Simulation summary

PBEsol on r2SCAN+rVV10 geometries run on a free-standing (101) film of 6 cation layers cut from rutile (P42/mnm) TiO2, 2×1 cell, with 1 NH3 taken up on each face per 50 Å² cell (remark: not checked against measurements; these methods wrongly put other TiO2 phases below rutile) finished: energy relative to the bulk rutile (P42/mnm) phase and free NH3 at 0 K = 179.9 meV per cation